Computed values

Crystal	Symmetry	Case	Theory	Remark	Result
a-SiO$_2$ (4.1 OH/nm²)	-	reaction BuCCH → C6H9* + H* (by C-H scission, opening one of the surface's Si-O bonds; BuCCH = 1-hexyne), in-plane cell area 1.45 nm², pressure of the gas 10 Pa	transition-state theory on r2SCAN+rVV10	this method missed its lab check on sticking probabilities; a higher saddle may lie on the way; one patch of a glass that a learned potential made; the slab has a lower form; with estimated vibrations	log10 of the prefactor of the reaction from the adsorbed state in s⁻¹ at 250 °C 11.5; log10 of the rate constant from the adsorbed state in s⁻¹ at 250 °C -7.4
monoclinic HfO$_2$	-	pair made of a silicon-on-hafnium substitution and a hafnium vacancy (Si$_{\mathrm{Hf}}$–V$_{\mathrm{Hf}}$), charge -3, spin 1/2, about C1 symmetry, nucleus: O with 3 Hf at 2.05 to 2.15 Å, 2.56 Å from the atom with the most spin	HSE06 hybrid DFT	-	oxygen-17 hyperfine interaction tensor eigenvalue closest to zero -3.12 MHz; principal component of A(¹⁷O) with the second-largest magnitude -3.51 MHz; ¹⁷O HFC principal value A$_{ii}$ (greatest in magnitude) -38.6 MHz; core spin-polarisation contribution to A$_{iso}$(¹⁷O) 9.73 MHz
Al–O bond-breaking reaction between the Al silicate model cluster [Al(OH)$_3$-OSi(OH)$_3$]⁻ and OH⁻ in aqueous medium	-	1 M etchant, +3 explicit H2O, hydrolytic cleavage	r2SCAN-D4/SMD//B3LYP-D4	this method missed its lab check; continuum solvation is poor at so high a charge; the metal has fewer neighbors than in many solids, so may react far more easily than its film; the metal may hold too few waters; ωB97M-V's barriers on metals are below measured ones; forms with a further bridge, which can be much lower, were left out	ΔG‡ at 25 °C (maximum rise in G from the reactants or any prior minimum) 41.9 kJ mol⁻¹; log10 k (Eyring, per bond, k in s⁻¹, 25 °C, 1 M etchant) 5.5
α-Al2O3	R-3c	Cl on O's site next to N on O's site, charge +2, atom: Cl with 1 N at 1.80 Å and 3 Al at 2.14 to 2.30 Å, part of the defect	r2SCAN ΔSCF	such values missed their lab check, which had only other elements	Cl 2p binding energy minus that of chlorine substituting for oxygen in charge state +1 1.91 eV; Cl 2p BE shift due to initial-state effects, relative to the Cl-on-O defect at q = +1 2.55 eV; final-state contribution to the Cl 2p core-level shift relative to Cl on the O site in charge state +1 -0.64 eV
otherwise H-covered Si(001)-2×1	-	reaction Si2Cl6(g) → Si2Cl5* + Cl* (dissociative adsorption) at the two atoms of one dimer (bare Si and bare Si), 2.36 nm² cell	r2SCAN+rVV10	not checked against measurements	adsorption energy prior to reaction (negative values indicate binding) -0.49 eV; energy change on forming the product from the separated reactants -2.75 eV
wurtzite BeO	P63mc	interstitial Zn, with the pure elements as reservoirs	r2SCAN with HSE06 band edges	a lower state may be missing; the guest may have taken a host atom's site; not checked against measurements	formation energy ΔE$_f$ with the Fermi level at the center of the bandgap 8.59 eV; preferred defect charge q with the electron chemical potential at mid-gap 2 e
aqueous conversion of [CuO(H2O)4]⁺ (square pyramidal, triplet) to [Cu(OH)2(H2O)3]⁺ (square pyramidal, singlet)	-	balancing H2O in the liquid state	LC-ωPBE-D3(BJ)/SMD//B3LYP-D4 with no outer waters	not checked against measurements	change in standard Gibbs free energy at 25 °C 15.9 kJ mol⁻¹
bare Mo(110) surface	-	ordered monolayer of the sulfonic acid C18H38O3S (R-SO3H → RSO3* + ½ H2, R = octadecyl)	optB88-vdW on rev-vdW-DF2 geometries	not checked against measurements; a small difference, which magnifies errors	reaction energy per additional molecule as coverage goes from 3.58 to 4.09 nm⁻² (negative if favourable) -4.7 eV; reaction energy per additional molecule as coverage goes from 4.09 to 4.77 nm⁻² (negative if favourable) -5.1 eV